DFT results

## β-Si3N4(0001) with 6.0 NH2 and 6.0 NH per nm², F atom (in F5Mo; bonded to Mo; F-Mo 1.91 Å) of the adsorbed product of the step N-H* + MoF6 → N-MoF5* + HF, coverage 0.67 per nm²
HSE06 ΔSCF on r2SCAN+rVV10 geometries results
remark: its lab check passed, but had no case like this; the product may have lower forms; less sure, as electrons probably drifted into a level that the hole pulls down
E<sub>B</sub>(F 1s) (adsorbate-free surface E<sub>vac</sub> = 0, calibrated to one experimental line): 686.73 eV

## (101) facet of SiO<sub>2</sub> in the α-cristobalite phase capped with 4.9 F per nm², surface F atom (bonded to Si, and to Al of the adsorbate; 0.5 Å below the adsorbate-free surface's top heavy atom) beside intact adsorbed AlMe2Cl, coverage 0.61 per nm²
HSE06 ΔSCF on r2SCAN+rVV10 geometries results
remark: its lab check passed, but had no case like this
E<sub>B</sub>(F 1s) (adsorbate-free surface E<sub>vac</sub> = 0, calibrated to one experimental line): 694.13 eV

## pristine ruthenium (0001) substrate, F atom (in F5W; bonded to W, and to Ru of the surface; F-W 1.97 Å, F-surface Ru 2.21 Å; one of 2 alike) of the adsorbed product of the step WF6 → WF5* + F*, coverage 0.99 per nm²
r2SCAN ΔSCF on r2SCAN+rVV10 geometries results
remark: its lab check passed, but had no case like this; the product may have lower forms
F 1s binding energy (referenced to the Fermi level, calibrated to one measured line): 684.41 eV

## HfO<sub>2</sub> (amorphous, 6.7 surface OH per nm²), F atom (bonded to 2 Hf of the surface) of reacted F2 (split into 2 × F (on Hf)), coverage 0.84 per nm²
r2SCAN ΔSCF on r2SCAN+rVV10 geometries results
remark: its lab check passed, but had no case like this; one small patch, and a learned potential made the glass; other products may be lower
E<sub>B</sub>(F 1s) (adsorbate-free surface E<sub>vac</sub> = 0, calibrated to one experimental line): 689.40 eV

## clean AlN(10-10), F atom (bonded to Al of the surface; F-surface Al 1.69 Å; one of 2 alike) of reacted SF6 (split into F3S (on N) and 3 × F (on Al)), coverage 1.08 per nm²
r2SCAN ΔSCF on r2SCAN+rVV10 geometries results
remark: its lab check passed, but had no case like this; other products may be lower
E<sub>B</sub>(F 1s) (adsorbate-free surface E<sub>vac</sub> = 0, calibrated to one experimental line): 689.78 eV

## pristine molybdenum (110) substrate, F atom (bonded to C; F-C 1.34 Å; one of 3 alike) of intact adsorbed hexafluoroacetylacetone (enol), coverage 0.89 per nm²
RPBE ΔSCF on r2SCAN+rVV10 geometries results
remark: its lab check passed, but had no case like this
F 1s binding energy (referenced to the Fermi level, calibrated to one measured line): 687.60 eV

## pristine rhodium (111) substrate, F atom (bonded to 3 Rh of the surface; one of 2 alike) of reacted F2 (split into 2 × F (on Rh)), coverage 1.01 per nm²
r2SCAN ΔSCF on r2SCAN+rVV10 geometries results
remark: its lab check passed, but had no case like this; other products may be lower
F 1s binding energy (referenced to the Fermi level, calibrated to one measured line): 682.70 eV

## gaseous niobium pentafluoride (NbF5), F atom (bonded to Nb; F-Nb 1.87 Å; one of 2 alike), isolated molecule
r2SCAN ΔSCF on r2SCAN+rVV10 geometries results
remark: its lab check passed, but lacked some of these elements
F 1s BE (vs. E<sub>vac</sub>, one-point calibration to experiment): 692.44 eV
F 1s binding energy shift relative to F bonded to H in gas-phase HF: -1.87 eV
initial-state component of the F 1s binding energy shift with respect to F bound to H in gaseous HF: 0.52 eV
final-state component ΔE<sub>final</sub> of the F 1s shift from F bonded to H in HF gas: -2.39 eV